{"compound": "Co8Al7", "space_group": "P-3m1", "system": "(11-20) surface", "method": "RPBE", "RPBE adsorption energy of H [eV]": -0.64, "RPBE adsorption energy of N [eV]": -0.46, "RPBE adsorption energy of H relative to that of N [eV]": -0.18}
{"compound": "Y4As3Te", "space_group": "Pm-3m", "method": "DFT (r2SCAN)", "E_form [eV atom⁻¹]": -1.7}
{"compound": "rhombohedral alite (C3S)", "method": "hybrid DFT (HSE06)", "computed Eg (direct) [eV]": 4.82}
{"compound": "Y15Ge32", "space_group": "P321", "method": "DFT (r2SCAN)", "E_form [eV atom⁻¹]": -0.6}
{"compound": "cristobalite-like germanium(IV) selenide (110) surface", "space_group": "I-42d", "method": "r2SCAN+rVV10", "γ_surf [J m⁻²]": 0.5}
{"compound": "tetragonal scheelite bismuth orthovanadate", "method": "DFT (r2SCAN)", "shear modulus G [GPa]": 46, "Young modulus [GPa]": 125}
{"compound": "BaGaSbO", "space_group": "P6_3mc", "method": "r2SCAN+rVV10", "bulk elastic modulus [GPa]": 52}
{"compound": "BaBe13", "space_group": "P-6", "method": "DFT (r2SCAN)", "shear modulus G [GPa]": 30, "Young modulus [GPa]": 78}